Simulation summary

r2SCAN (VASP) predicts that interstitial silver at an extrinsic stacking fault (ESF) on the (111) plane of Si (space group No. 227) (charge +1, relative to its lowest site in the bulk) (remark: not checked against measurements) has an E_seg (0.4 Å from the fault midplane, coordinated by 4 Si) of -0.037 eV, an E_seg (3.1 Å from the fault midplane, coordinated by 6 Si) of -0.225 eV and an E_seg (15.3 Å from the fault midplane, coordinated by 4 Si) of 0.001 eV.

r2SCAN gives Si-site Cd in beta-Si3N4 (charge -2, atom: N with 2 Si at 1.63 to 1.64 Å and 1 Cd at 2.07 Å, 2.1 Å from the defect) a ground-state Bader charge of N of -2.16 e and a N Bader charge variation ΔQ with respect to the perfect lattice of 0.15 e.

LAK ΔSCF on r2SCAN geometries predicts that the nearest metal to an H on metal at an O vacancy holding one H (charge -1; with two electrons trapped on metals) in InGaZnO4 in a low-density amorphous state at 5.24 g/cm³ (remark: not checked against measurements; a learned potential made the glass; without the cell's charged background, about 0.2 eV higher per unit of positive charge; some sites may ionize in a larger cell; most sites are probably less stable than at charge +1) has a Zn 2p core-level shift (CLS) averaged over 8 Zn sites and referenced to the mean Zn binding energy in the defect-free film of 0.03 eV, a minimum Zn 2p core-level shift (CLS) across 8 Zn sites, referenced to the mean Zn binding energy in the defect-free film of -0.59 eV and a Zn 2p binding energy minus its mean over Zn atoms in the defect-free film, highest of 8 sites where the atom in question is Zn of 0.54 eV.

r2SCAN+rVV10 gives MoO2Cl2 adsorbed on a full inhibitor layer of (dimethylamino)trimethylsilane (bound by SiMe3(NMe2) → SiC5H14N* + ½ H2; 2.0 per nm²) on bare (0001) face of cobalt (1.47 nm² cell) a minimum Mo(molecule)–Co(surface) distance of 2.46 Å, a vertical distance of the precursor's Mo above the undisturbed layer's highest heavy atom of -3.1 Å and a net Bader charge on the adsorbed molecule of -1.28 e.

r2SCAN + T-matrix and Boltzmann transport predicts that Sn-site Ga in rutile SnO2 (space group No. 136) (charge -1, no free-carrier scattering, 1e20 defects/cm³) (remark: this method missed its lab check on dopants that give free carriers) has a mean inverse phonon lifetime at 1.5 THz from the defect mass difference alone of 0.13 ns⁻¹, a mean inverse phonon lifetime at 2 THz from the defect mass difference alone of 0.46 ns⁻¹, a mean inverse phonon lifetime at 3 THz from the defect mass difference alone of 3.2 ns⁻¹, a mean inverse phonon lifetime at 4 THz from the defect mass difference alone of 17 ns⁻¹, a mean inverse phonon lifetime at 6 THz from the defect mass difference alone of 30 ns⁻¹ and a mean inverse phonon lifetime at 8 THz from the defect mass difference alone of 24 ns⁻¹.

ωB97M-V/SMD//B3LYP-D4 gives the reaction of the OH⁻ anion with SiF3–OSi(OH)F2 (model compound for SiO2) that cleaves the Si–O linkage in water (3 further explicit waters, etchant at 1 mol/L, associative path) (remark: this method missed its lab check; the change with temperature is unreliable) an effective activation Gibbs energy at 80 °C (maximum rise above the lowest preceding minimum, reactants included) of 63.4 kJ mol⁻¹ and a base-10 logarithm of the per-bond Eyring rate in s⁻¹ at 80 °C and an etchant concentration of 1 mol L⁻¹ of 3.5.

r2SCAN+rVV10 on rev-vdW-DF2 geometries gives an ordered monolayer of the thiol C4H10S (R-SH → RS* + ½ H2, R = butyl) on Mo(110) (clean surface) (4.77 molecules per nm², 1 per cell) (remark: this kind of calculation missed its lab check; such changes were mostly too negative) an overlayer-induced change in work function ΔW of -2.31 eV.

r2SCAN+rVV10 gives one HF molecule in hydrogenated amorphous silicon nitride (SiN:H) with 20% H (modelled as Si44N62H26) (at one cell's lowest site, centred 1.92 Å from the nearest atom of the undisturbed glass, closest contact H to N 1.45 Å, at rest) (remark: the glass is a bond-switching model; for the intact gas, which may also react with the glass) an overall charge on the molecule by Bader partitioning of -0.13 e, a length of the intramolecular bond (r_intra) of 1.041 Å, a Δr_max of the host atoms of 0.38 Å and a deformation energy of the glass of 0.18 eV.

r2SCAN-D4/SMD//B3LYP-D4 predicts that Hf-O bond breaking by NH3(aq) in HfO2 modeled as a Hf(OH)3-OHf(OH)3 cluster (3 further explicit waters, etchant at 1 mol/L, a path on which the metal first binds the new group) (remark: this method missed its lab check; includes the metal's uptake of water; the metal may hold too few waters; forms with a further bridge, which can be much lower, were left out) has a Gibbs free energy of association of the separated reactants into the reactant complex at 25 °C of -74.7 kJ mol⁻¹, a free energy of the Hf–N bond-forming transition state TS1 relative to the isolated reactants at 25 °C of -54.5 kJ mol⁻¹, a ΔG(separated reactants → intermediate) at 25 °C, with the bond still intact and a new ligand other than water on the metal of -106.1 kJ mol⁻¹, a ΔG(isolated reactants → transition state 2) for cleavage of the Hf–O bond at 25 °C of -44.0 kJ mol⁻¹ and a relative free energy of the product complex (PC) at 25 °C, with the sum of the isolated reactants set to zero of -55.6 kJ mol⁻¹.

BEEF-vdW on rev-vdW-DF2 geometries gives an ordered monolayer of the phosphonic acid C8H19O3P (R-PO(OH)2 → RPO3H* + ½ H2, R = octyl) on Ru(0001) (clean surface) (3.17 molecules per nm², 1 per cell) (remark: this kind of calculation missed its lab check; such changes were mostly too negative) an overlayer-induced change in work function ΔW of -1.91 eV.

B2GP-PLYP-D3(BJ)//ωB97X-D3(BJ) predicts that the gas-phase dissociative ionization e⁻ + ReO2H → Re(O)H + O⁺ + 2 e⁻ (remark: not checked against measurements; a ground state's spin is unsure) has an Eth (thermochemical, 0 K) of 20.55 eV.

binary-encounter-Bethe (BEB) theory on Hartree-Fock orbitals with an ωB97M-V threshold gives gaseous SiF2I (name: difluoroiodosilyl radical) (remark: not checked against measurements) a kiz (Maxwellian, Te = 2 eV) of 3.1e-16 m³/s, a kiz (Maxwellian, Te = 3 eV) of 2.3e-15 m³/s, a kiz (Maxwellian, Te = 5 eV) of 1.4e-14 m³/s and a kiz (Maxwellian, Te = 10 eV) of 6.6e-14 m³/s.

r2SCAN gives vacancy-assisted Ti migration in CoSi2 (cobalt silicide) (space group No. 225) (on Co's site, paired with a vacancy of Co, rich limits set by the pure elements or spontaneous vacancies, ignoring other compounds) (remark: this method missed its lab check; an upper bound; diffusion in real samples may be far faster) a Co-rich activation energy for diffusion via equilibrium vacancies of 3.27 eV and a Si-rich activation energy for diffusion via equilibrium vacancies of 2.04 eV.

ωB97M-V//ωB97X-D3(BJ) predicts that the gas-phase dissociation Te(OMe)2⁻ → Te(OMe)⁻ + OCH3 (remark: not checked against measurements) has a D(0 K) of 1.58 eV.

r2SCAN ΔSCF on HSE06 geometries gives a Si atom (bonded to 1 F at 1.59 Å and 3 C at 1.86 to 1.89 Å; bonded to the added F; 0.8 Å into the 4H-SiC from the interface at the Si face (0001) of 4H-SiC) at a Si dangling bond (backed by three C) with added F (charge 0; 0.1 Å into the 4H-SiC from the interface at the Si face (0001) of 4H-SiC) in a stack of SiO2 on 4H-SiC(0001) and (000-1) (remark: atoms' shifts narrowly missed their lab check; one small model of the interface; the frozen core made Si's shifts 12% too large in test molecules) a Si 2p binding energy shift with respect to the same atom without the defect of 1.02 eV.

rev-vdW-DF2 with HSE06 band edges predicts that vanadium (V, which isn't a vacancy) on Ga's site in zinc-blende GaAs (space group F-43m) (with the pure elements as reservoirs) (remark: not checked against measurements) has a formation energy with the Fermi level at midgap of 1.28 eV and a ground-state defect charge for EF − EV = Eg/2 of 0.00 e.

optB88-vdW//rev-vdW-DF2 gives the reaction CH3CH2CH3* → CH3CH2CH2* + H* on Si-terminated NbSi2(10-12) (remark: not checked against measurements) a reaction energy E_rxn, non-interacting separate adsorbates of -0.30 eV.

PBEsol + Boltzmann transport with a constant mean free path gives Zr5Al4 intermetallic (space group No. 193) (r2SCAN structure) (remark: the same calculation in r2SCAN missed its lab check; so anisotropic that a polycrystal's value can lie far from the mean) a low-field Hall coefficient R0 for H ∥ a at T = 295 K of -0.693 ×10⁻¹⁰ m³/C, a low-field ordinary RH (295 K, H ∥ c) of 11.7 ×10⁻¹⁰ m³/C and a 295 K ordinary Hall coeff. (low field, avg. over directions, − for electrons, + for holes) of 3.43 ×10⁻¹⁰ m³/C.

ωB97M-V//ωB97X-D3(BJ) predicts that the gas-phase ion-pair formation e⁻ + CF4 → CF3⁺ + F⁻ + e⁻ (remark: not checked against measurements) has an Eth (thermochemical, 0 K) of 11.17 eV.

RPBE//rev-vdW-DF2 predicts that the surface reaction C2H2(a) → CHC(a) + H(a) on the Si termination of hexagonal MoSi2(10-11) (remark: not checked against measurements) has a reaction energy E_rxn, non-interacting separate adsorbates of 0.32 eV.

DD-r2SCAN predicts that a Ru interstitial defect in m-HfO2 (net spin 0 μB at charge 0 and 1 μB at charge -1, in a metastable form at charge 0) (remark: a lower electronic state was found; one charge is never the lowest (negative U); the host also self-traps holes; such values missed their lab check) has an emission linewidth at 0 K for hole capture by the -1 charge state of 0.49 eV.

r2SCAN + T-matrix and Boltzmann transport predicts that interstitial Ti in 3C-SiC (space group F-43m) (charge +4, no free-carrier scattering, 1e20 defects/cm³) (remark: this method missed its lab check on dopants that give free carriers; the defect's scattering is probably a little low) has an average inverse relaxation time for phonon-defect scattering at 2 THz (force-constant change ΔK only) of 0.14 ns⁻¹, an average inverse relaxation time for phonon-defect scattering at 3 THz (force-constant change ΔK only) of 0.82 ns⁻¹, an average inverse relaxation time for phonon-defect scattering at 4 THz (force-constant change ΔK only) of 3.1 ns⁻¹, an average inverse relaxation time for phonon-defect scattering at 6 THz (force-constant change ΔK only) of 23 ns⁻¹, an average inverse relaxation time for phonon-defect scattering at 8 THz (force-constant change ΔK only) of 180 ns⁻¹ and an average inverse relaxation time for phonon-defect scattering at 12 THz (force-constant change ΔK only) of 220 ns⁻¹.

r2SCAN+rVV10 gives rock salt GaN with Zr on 12.5% of the cation sites and compensating vacancies on 4.17% of the cation sites (stress-free, one quasi-random Ga40Zr6N48 cell) (remark: this method missed its lab check) an energy above the wurtzite phase of 583.3 meV per formula unit.

scalar-relativistic LDA predicts that a single gas-phase pair of neutral Li and B atoms (lowest electronic state found, relative to the separate atoms) (remark: not checked against measurements) has an interaction potential at an internuclear distance of 0.6 Å of 34.35 eV, an interaction potential at an internuclear distance of 0.7 Å of 21.92 eV, an interaction potential at an internuclear distance of 0.8 Å of 14.90 eV, an interaction potential at an internuclear distance of 0.9 Å of 10.46 eV, an interaction potential at an internuclear distance of 1 Å of 7.275 eV and an interaction potential at an internuclear distance of 1.1 Å of 4.837 eV.